Calculations on Ba2Se3 (space group P-1) with DFT (r2SCAN) yield a volume per atom of 34.3 A^3/atom. With DFT (r2SCAN), we obtain for orthorhombic MgPt2Zr (space group No. 63) a volume per atom of 17.8 A^3/atom. Calculations on KHBr2 (space group I4/mcm) with DFT-PBEsol yield a volume per atom of 27.1 A^3/atom. With PET-OMat-S (machine-learned potential), we obtain for triclinic ordered FeAsTe0.25Se0.75 (space group No. 1) a volume per atom of 16.6 A^3/atom. With DFT (r2SCAN), we obtain for orthorhombic ordered Cd0.6Hg0.4Se (space group No. 44) a volume per atom of 29.2 A^3/atom. Calculations on monoclinic Cl5FRb3Rh (space group No. 8) with DFT-PBEsol yield a volume per atom of 31.6 A^3/atom. With DFT-PBEsol, we obtain for orthorhombic Ge2PbSe3 (space group No. 63) a volume per atom of 24.0 A^3/atom. With PET-OMat-S (machine-learned potential), we obtain for triclinic ordered In0.25Ga0.75P0.25As0.75 (space group No. 1) a volume per atom of 24.5 A^3/atom. With DFT (r2SCAN), we obtain for orthorhombic Mg2PtSr (space group No. 63) a volume per atom of 24.9 A^3/atom. Calculations on triclinic ordered CuInTe0.25Se0.75S (space group No. 1) with DFT (r2SCAN) yield a volume per atom of 23.5 A^3/atom. With HSE12, we obtain for tetragonal NiV2W (space group No. 123) (remark: doubtful: the cells may be in different spin or electronic states, so their differences needn't come from the stated change) a volume per atom of 13.1 A^3/atom. Calculations on orthorhombic Ir3LaMg3Y2 (space group No. 38) with DFT-PBEsol yield a volume per atom of 20.6 A^3/atom. With MACE-MPA-0 (machine-learned potential), we obtain for orthorhombic Nb2TaW13 (space group No. 38) a volume per atom of 16.4 A^3/atom. With MS2, we obtain for CaSnSe2 (space group P4/mmm) a volume per atom of 26.4 A^3/atom. With DFT-PBEsol, we obtain for Al6PSb5 (space group Pmm2) a volume per atom of 27.6 A^3/atom. Calculations on HgGa2Te2Se2 (space group P1) with DFT (LDA) yield a volume per atom of 28.0 A^3/atom. Calculations on rhombohedral AgCu2Sn3 (space group No. 167) with PET-MAD-S 1.6 (machine-learned potential) yield a volume per atom of 20.2 A^3/atom. Calculations on monoclinic Bi2CaMn2 (space group No. 11) with DFT (r2SCAN) (remark: not the ground state) yield a volume per atom of 26.1 A^3/atom. With DFT-PBEsol, we obtain for trigonal Al2BaO9SnSr2 (space group No. 164) a volume per atom of 12.0 A^3/atom. Calculations on K5PdAgO2 (space group P4/mmm) with DFT-PBEsol yield a volume per atom of 28.6 A^3/atom. Calculations on tetragonal ordered In0.75Ga0.25P (space group No. 121) with hybrid DFT (HSE06) yield a volume per atom of 24.3 A^3/atom. With DFT (r2SCAN), we obtain for orthorhombic ordered Zr0.5Ti0.5NbGe (space group No. 42) a volume per atom of 17.8 A^3/atom. With MACE-MPA-0 (machine-learned potential), we obtain for monoclinic MgPbSSe (space group No. 10) a volume per atom of 24.0 A^3/atom. Calculations on Nb3VS10 (space group Pm) with rVV10 yield a volume per atom of 27.4 A^3/atom.